ZrTaSe$_4$ (P-3m1, #164) / PBE+D3(BJ) / E$_{form}$ -1.04 eV atom⁻¹